DFT results

rhombohedral Cu2Ir3(10-11) (R-3m), 9.2 Å film by PBEsol -> density of states within about 0.2 eV of the Fermi level 1.143 states/eV per atom
rhombohedral Rh4TiMg3(11-20) (R-3m), 10.9 Å film by HSE06 -> density of states within about 0.2 eV of the Fermi level 0.317 states/eV per atom
HfPtPd2 (Cmcm), (001) surface, 6.9 Å film by r2SCAN+SOC -> density of states within about 0.2 eV of the Fermi level 0.475 states/eV per atom
cubic InZnCaBa(110) (F-43m), 5.5 Å film by PBEsol -> density of states within about 0.2 eV of the Fermi level 0.926 states/eV per atom
tetragonal Ir2V(101) (I41/amd), 3.7 Å film by PBEsol -> density of states within about 0.2 eV of the Fermi level 0.866 states/eV per atom, largest spin moment on one atom 0.000 μB
tetragonal HfSc2P2 (P4/mbm) by HSE06 -> density of states within about 0.2 eV of the Fermi level 0.607 states/eV per atom
tetragonal BiAu4Pd5(110) (P4/mmm), 9.5 Å film by MS-B86bl -> density of states within about 0.2 eV of the Fermi level 0.651 states/eV per atom
Au2GaSb (I-42d), (110) surface, 8.0 Å film by HISS -> density of states within about 0.2 eV of the Fermi level 0.369 states/eV per atom